crystal & symmetry & method & plasma frequency [eV] & RMS Fermi velocity [×10⁵ m/s] & interconnect figure of merit ρλ [×10⁻¹⁶ Ω m²] & smallest intraband plasma frequency [eV] & maximum plasma frequency [eV] & product of resistivity and electron mean free path along the most favourable axis [×10⁻¹⁶ Ω m²] \\
\hline
MgIr2Si2 & I4/mmm & r²SCAN & 4.77 & 7.29 & 16.3 & 4.44 & 5.36 & 13.4 \\
YSc2Fe9 & R-3m & r²SCAN & 3.15 & 3.06 & 18.9 & 2.87 & 3.28 & 17.6 \\
Ba2PdAg2 & C2/m & r²SCAN & 2.93 & 4.53 & 27.8 & 2.48 & 3.60 & 18.8 \\
BaIr2Zn2B & P4/mmm & r²SCAN & 3.77 & 5.44 & 19.5 & 3.75 & 3.81 & 18.4 \\
PrIrGe & Pnma & r²SCAN & 2.32 & 3.36 & 33.0 & 2.04 & 2.63 & 27.5 \\
Zr2Fe3Ni4 & C2/m & r²SCAN & 3.13 & 2.62 & 15.4 & 2.75 & 3.40 & 13.0 \\
MgGaTe3 & P21/m & r2SCAN+rVV10 & 3.91 & 10.5 & 38.3 & 0.37 & 6.47 & 15.8 \\
Y5Ag4Al & P4/mmm & r²SCAN & 3.62 & 4.70 & 18.7 & 2.47 & 4.08 & 15.3 \\
Hf4NiGe4 & C2/m & r²SCAN & 3.12 & 3.60 & 19.9 & 3.01 & 3.30 & 17.3 \\
Zr3Au4 & I4/mmm & r²SCAN & 3.47 & 4.66 & 19.8 & 1.76 & 4.06 & 14.3 \\
Ca2Pd3Pt & R-3m & r²SCAN & 4.00 & 4.43 & 14.6 & 3.67 & 4.60 & 11.3 \\
TiWMn2 & P4/mmm & r²SCAN & 4.66 & 6.90 & 15.8 & 4.62 & 4.73 & 15.3 \\